crystal, space group, system, theory, remark, result
cobalt vanadium oxide (CoVO4), Cmcm, "(100) facet, film thickness 8.1 Å", PBEsol, doubtful, specific surface energy 2.1 J/m^2
CuSeO4, C2/c, -, r2SCAN+D3(BJ)-ATM, -, theoretical largest gap near E_F 1.540 eV; theoretical electronic gap between occupied and empty levels 1.540 eV
Ca6HfS6Se2, Fm-3m, -, PBEsol, -, bulk elastic modulus 52 GPa
palladium copper arsenide (Pd5CuAs), P4/mmm, -, WC, -, DOS near E_F (about ±0.4 eV) 0.633 states/eV per atom
intermetallic Sc4Zr5(100) surface, I4/mmm, film thickness 9.5 Å, HSE06, doubtful: it includes the strain energy of another functional's geometry, specific surface energy 1.6 J/m^2
Sr2Cu, I4/mcm, "(101) surface, 10.3 Å film", PBEsol, -, theoretical E_gap 0.0 eV
intermetallic LaPd2Sn2(010) surface, C2/m, film thickness 6.8 Å, HSE06, -, theoretical E_gap 0.0 eV
orthorhombic CuGeO3, Pmma, -, rVV10, not the ground state, maximum atom-resolved spin moment 0.646 Bohr magnetons